We ran r²SCAN on an isolated sheet of ordered Hf0.5Ti0.5Te2 and found that its average nearest-neighbour interatomic distance is 2.814 Å, its vertical distance between the top and bottom atoms is 3.482 Å, its lattice constant a is 3.905 Å, its length of lattice vector b is 6.777 Å and its ⟨d⟩ from the Te site to its 3 NNs is 2.837 Å.
When ordered AlP0.375As0.625 (Pm) (-3.6% strain along [001], no Poisson relaxation) is calculated with GGA-PBEsol, the average nearest-neighbour interatomic distance is 2.372 Å, the shortest Al–neighbor distance in the first coordination shell is 2.325 Å and the distance from Al to its farthest first-shell neighbor is 2.433 Å.
We ran PBE+D3(BJ) on lithium tellurite (C2/c) (-3.6% (001) biaxial strain, out-of-plane dimension fixed) and found that its average nearest-neighbour interatomic distance is 1.872 Å, its shortest Li–neighbor distance in the first coordination shell is 1.865 Å and its distance from Li to its farthest first-shell neighbor is 1.959 Å.
When CdI2-type platinum diselenide (under +2.25% shear between [1-100] and [0001]) is calculated with PBE+D3(BJ), the average nearest-neighbour interatomic distance is 2.523 Å, the shortest Pt–neighbor distance in the first coordination shell is 2.523 Å and the distance from Pt to its farthest first-shell neighbor is 2.531 Å.
When Cu2O (Pn-3m) (+2% uniaxial strain along [110], other dimensions held) is calculated with GGA-PBEsol, the average nearest-neighbour interatomic distance is 1.852 Å, the shortest O–neighbor distance in the first coordination shell is 1.851 Å and the distance from O to its farthest first-shell neighbor is 1.853 Å.
When Ga3P2As (P3m1) (under +5.4% shear between [1-100] and [0001]) is calculated with GGA-PBEsol, the average nearest-neighbour interatomic distance is 2.362 Å, the shortest Ga–neighbor distance in the first coordination shell is 2.352 Å and the distance from Ga to its farthest first-shell neighbor is 2.447 Å.
When Ni3Co2Fe5 (P4/mmm) (under +1.12% shear between [001] and [110]) is calculated with GGA-PBEsol, the average nearest-neighbour interatomic distance is 2.463 Å, the shortest Co–neighbor distance in the first coordination shell is 2.450 Å and the distance from Co to its farthest first-shell neighbor is 2.504 Å.
We ran GGA-PBEsol on Ni3Co3FeMn (Pmm2) (lattice parameters set to MnFePd3Ni3 values) and found that its average nearest-neighbour interatomic distance is 2.564 Å and its ⟨d⟩ from the Co site to its 12 NNs is 2.609 Å.
We ran GGA-PBE on BST50 (P4/mmm) (+1% strain along [001], no Poisson relaxation) and found that its average nearest-neighbour interatomic distance is 2.154 Å, its shortest Ba–neighbor distance in the first coordination shell is 2.820 Å and its distance from Ba to its farthest first-shell neighbor is 2.883 Å.
When HfSSe (R3m) (+2.4% strain along [1-100], no Poisson relaxation) is calculated with r2SCAN+D3(BJ), the average nearest-neighbour interatomic distance is 2.604 Å, the shortest Hf–neighbor distance in the first coordination shell is 2.561 Å and the distance from Hf to its farthest first-shell neighbor is 2.711 Å.
When an isolated sheet of titanium(III) oxychloride (lattice parameters set to VOCl values) is calculated with GGA-PBEsol, the average nearest-neighbour interatomic distance is 2.079 Å, the vertical distance between the top and bottom atoms is 4.932 Å and the ⟨d⟩ from the Ti site to its 4 NNs is 2.008 Å.
We ran GGA-PBEsol on an isolated sheet of ordered GaSe0.5S0.5 (isotropic in-plane strain of +1.5%) and found that its average nearest-neighbour interatomic distance is 2.419 Å, its vertical distance between the top and bottom atoms is 4.676 Å, its shortest Ga–neighbor distance in the first coordination shell is 2.385 Å and its distance from Ga to its farthest first-shell neighbor is 2.461 Å.
We ran GGA-PBE on ordered CoGe0.625Si0.375 (R3) (under +2.25% shear between [0001] and [1-100]) and found that its average nearest-neighbour interatomic distance is 2.344 Å, its shortest Ge–neighbor distance in the first coordination shell is 2.335 Å and its distance from Ge to its farthest first-shell neighbor is 2.871 Å.
We ran GGA-PBE on ordered HgSe0.5Te0.5 (P3m1) (lattice parameters set to Cd2SeTe values) and found that its average nearest-neighbour interatomic distance is 2.729 Å and its ⟨d⟩ from the Hg site to its 4 NNs is 2.770 Å.
We ran GGA-PBE on γ-tungsten trioxide (under +5.4% shear between [100] and [010]) and found that its average nearest-neighbour interatomic distance is 1.811 Å, its shortest W–neighbor distance in the first coordination shell is 1.787 Å and its distance from W to its farthest first-shell neighbor is 2.159 Å.
When carbon dioxide (Ima2) (+2% (010) biaxial strain, out-of-plane dimension fixed) is calculated with GGA-PBEsol, the average nearest-neighbour interatomic distance is 1.399 Å, the shortest C–neighbor distance in the first coordination shell is 1.391 Å and the distance from C to its farthest first-shell neighbor is 1.419 Å.